GGA-PBE gives wurtzite CuCl (10-10) (13.3 Å slab) a surface energy of -0.13 J/m².